Calculated properties

According to PBE, a (11-20)-oriented surface of barium carbonate in R3m (5.4 Å slab) has a mean distance to the nearest neighbour of 1.583 Å, a distance between the film's outermost nuclei of 4.003 Å and a shortest distance between two atoms of 1.293 Å.
According to PBE, KSb2 in C2/m has a volume of 39.9 Å³/atom.